First-principles data

formula	space group	method	remark	result
Ba2Au5Al5 intermetallic	Amm2	r2SCAN	metallic, and in good metals electrons carry most of the heat	B/G ratio 2.16; longitudinal speed of sound 3.82 km/s; transverse wave speed c_T 2.05 km/s; Debye-averaged speed of sound 2.29 km/s; θ_D 245 K; minimum lattice thermal conductivity 0.57 W/(m·K)
TaFeNiIr intermetallic	Pmmm	r2SCAN	-	number of electrons in occupied 5d states per Ir atom 8.0; barycentre of the filled part of the Ir 5d band referenced to the Fermi energy -3.79 eV
Hf2Ga3	Fdd2	r2SCAN	-	average interband contribution to Im(ε) in the 800–2500 nm range 30
C4H12FeN10S4	P-1	r2SCAN+rVV10	-	hole effective mass at 26° from the normal to the bc plane 3.8 mₑ; hole effective mass at 10° from [110] 11 mₑ; hole effective mass at 7° from the c axis 25 mₑ